Simulation summary

At the WC level, TiPt3Si4 (space group Pm, #6) (-1.5% (001) biaxial strain) (remark: doubtful: the average over energy may be far from the value at the Fermi level itself, and can even change the other way) shows a density of states N(E) averaged over approximately E_F ± 0.2 eV of 0.561 states/eV per atom.